Calculated properties

r2SCAN + SOC gives PbS (lead(II) sulfide) (space group #194) a VB spin splitting of 0.00 meV, a valence-band spin-splitting coefficient α of 0.00 eV Å, a conduction-band spin splitting of 0.00 meV and a spin-splitting strength α in the conduction band of 0.00 eV Å.